Computed values

Formula & Symmetry & Functional & Result \\
\hline
tetragonal CaPt5Si2 & I4/mmm, #139 & r²SCAN & crystallographic density D_x 14.34 g/cm³; formation energy ΔE_cp relative to the most competing phases 271 meV atom⁻¹; cohesive energy per atom 5.63 eV/atom; density of states at the Fermi energy 0.23 per eV per atom \\
tetragonal YTi2Fe9 & P4/mbm, #127 & r²SCAN & volume 14.0 A^3/atom \\
tetragonal Mg4VO5 & I4/m, #87 & r2SCAN+U & mean free path at which the normalized cumulative κ_ph reaches 0.5 at 300 K in r²SCAN+U BTE calculations 71.2 nm; r2SCAN+U BTE 4ph share of heat-carrying phonon scattering at T = 300 K 6.2 %; r2SCAN+U lattice thermal conductivity at 300 K for a grain size of 50 nm, normalized to the bulk value 43.9 % \\
triclinic Ni2V4O9 & P1, #1 & r2SCAN+U & computed band gap E_g 0.58 eV \\
orthorhombic KLi2BO3 (210) & Pnma, #62 & r2SCAN+rVV10 & surface energy σ 0.61 J/m2 \\
orthorhombic La3HgO2 & Immm, #71 & anisotropic Eliashberg theory in r2SCAN & T_c (anisotropic Eliashberg, r2SCAN) 1.0 K \\
orthorhombic Ca3Pd2Ga2 (100) & Pbcm, #57 & r²SCAN & surface energy σ 0.82 J/m2 \\
TiTaSe4 & P2/m & r2SCAN+D4 & magnetic moment per atom 0.00 μB/atom \\